Simulation summary

Calculations on Ni3RuGe2 (Pmc21) with r2SCAN meta-GGA yield a ΔE<sub>f</sub> of -0.2 eV/atom.